Computed values

## bare Ta(110) slab, MoCl5 adsorbed, lateral cell area: 1.23 nm²
RPBE//r²SCAN+rVV10 results
remark: not checked against measurements; a lower, reacted state exists
molecular adsorption energy (negative if bound): -5.58 eV

## SiC (space group F-43m), intrinsic stacking fault on (111), under 2% compressive biaxial strain in the plane, repeated every 51 Å
TASK on r²SCAN geometries results
remark: not checked against measurements; a shift away from the gap comes only from the repetition; not converged with the faults' spacing
theoretical band gap narrowing: 0.025 eV
valence band edge relative to the perfect crystal's: 0.059 eV
conduction band edge relative to the perfect crystal's: 0.034 eV

## bare Ru(0001) slab, (1-ethyl-1,4-cyclohexadiene)(ethylbenzene)ruthenium adsorbed on a full inhibitor layer of 3-hexyne (bound by hexyne → C6H9* + ½ H2; 3.2 per nm²), 1.57 nm² surface unit cell, gas-phase pressure of 10 Pa
transition-state theory on optB88-vdW//r²SCAN+rVV10 results
remark: not checked against measurements; with estimated vibrations
log10 of the equilibrium fractional coverage by the intact molecule, ignoring reactions (250 °C): -6.8

## CH2CHCCH2* + O* → CH2CHCCH* + OH* step on the (211) surface of Ir
optB88-vdW//rev-vdW-DF2 results
remark: the same calculation in rev-vdW-DF2 missed its lab check; a much lower path may exist
activation barrier from the separately adsorbed reactants: 1.81 eV

## an isolated pair of neutral Ga and As atoms, lowest electronic state found, positive if the As end is positive
scalar-relativistic r²SCAN results
dipole moment (1.2 Å apart): -0.80 D
dipole moment (1.3 Å apart): -1.11 D
dipole moment (1.4 Å apart): -1.40 D
dipole moment (1.5 Å apart): -1.67 D
dipole moment (1.6 Å apart): -1.90 D
dipole moment (1.8 Å apart): -2.28 D

## Mo(110) with half a monolayer of O adsorbed at three-fold hollows in a (2×1) pattern, Si atom (bonded to 3 H and N) of intact adsorbed SiH3(NiPr2), surface concentration Γ = 0.89 nm⁻²
r²SCAN ΔSCF on r²SCAN+rVV10 geometries results
remark: its lab check passed, but had no case like this; at best metastable, as a reacted form is lower
core-level Si 2p3/2 binding energy (from the Fermi level, calibrated to one measured line): 100.67 eV

## diamond cubic Si (space group Fd-3m), interstitial Fe, charge 0, spin 1, about Td symmetry
DD-PBE0 on HSE06 geometries results
net spin on all the Fe atoms: 2.06 electrons
net spin on all the Si atoms: -0.06 electrons

## gas-phase reaction Pd(allyl)2 → Pd(allyl) + allyl
PBE0-D3(BJ) results
remark: not checked against measurements
bond dissociation enthalpy at 298 K: 288.9 kJ/mol
reaction entropy at 298 K and 1 bar: 208 J/(mol K)

## Cl replacing C in the Ti3AlC(001)/m-HfO2(001)/Ti3AlC(001) MIM stack, 6-fold Ti-coordinated site in the electrode, 0.8 Å from interface 1, 7.5×10¹³ cm⁻²
HSE06 results
remark: one site in one model; the defect moves or rebonds away from this site; includes a wider rearrangement of the stack; the oxide holds a little charge at the Fermi level; run without spin; only its sign was checked against measurements
shift of the electron barrier (positive if the effective work function rises): 0.01 eV

## gas-phase ligand exchange Ru(C2H5)Cp(CO)2 + AlH3 → RuHCp(CO)2 + AlH2(C2H5)
ωB97M-V//ωB97X-D3(BJ) results
remark: not checked against measurements
reaction enthalpy at 298 K: -60.3 kJ/mol
Gibbs energy of reaction at 100 °C and 1 bar: -73.4 kJ/mol
Gibbs energy of reaction at 200 °C and 1 bar: -77.0 kJ/mol
Gibbs energy of reaction at 300 °C and 1 bar: -80.5 kJ/mol
Gibbs energy of reaction at 400 °C and 1 bar: -84.1 kJ/mol

## He + Sr system (two neutral atoms in free space), lowest electronic state found, relative to the separated-atom limit
scalar-relativistic MP2 results
remark: not checked against measurements
interaction energy (0.7 Å apart): 78.72 eV
interaction energy (0.8 Å apart): 52.15 eV
interaction energy (0.9 Å apart): 35.98 eV
interaction energy (1 Å apart): 25.37 eV
interaction energy (1.1 Å apart): 18.03 eV
interaction energy (1.2 Å apart): 12.80 eV

## gas-phase reaction MoCl5 + Si(OH)(OSiH3)3 → Mo(OH)Cl4 + SiCl(OSiH3)3, second reactant: a molecular model of a lone silanol; surface modeled: silica
PBE0-D3(BJ)//ωB97X-D3(BJ) results
remark: not checked against measurements
activation enthalpy at 298 K (from separated reactants, doublet path): 34.2 kJ/mol